DFT results

bare Ir(111), Mo atom (in Cl4Mo; bonded to 4 Cl, and to 2 Ir of the surface) of the adsorbed product of the step MoCl5 → MoCl4* + Cl*, coverage 0.98 per nm² / r2SCAN+rVV10 (remark: the product may have lower forms) / shortest bond length Mo-Cl: 2.28 Å / longest bond length Mo-Cl: 2.44 Å / shortest bond length Mo-Ir (to the surface): 2.31 Å / longest bond length Mo-Ir (to the surface): 2.92 Å / height above the adsorbate-free surface's top heavy atom: 2.3 Å